With r²SCAN, we obtain for hexagonal Sc10Tl3Sb3 (space group P-62m) a mass density of 6.33 g cm⁻³, a formation energy ΔEcp relative to the most competing phases of -14 meV/atom, a cohesive energy of the solid of 4.08 eV atom⁻¹ and a D(EF) of 0.45 per eV per atom.
With r²SCAN, we obtain for rhombohedral MgPt3Ga3 (space group R-3) a mass density of 11.93 g cm⁻³, a formation energy ΔEcp relative to the most competing phases of 26 meV/atom, a cohesive energy of the solid of 4.60 eV atom⁻¹ and a D(EF) of 0.25 per eV per atom.